DFT-r2SCAN gives the (11-1) surface of monoclinic HfO2 (space group P21/c) an ionization potential of 6.8 eV. r²SCAN+rVV10 gives the (0001) surface of InSn2Se4 (space group R-3m) a work function of 5.3 eV.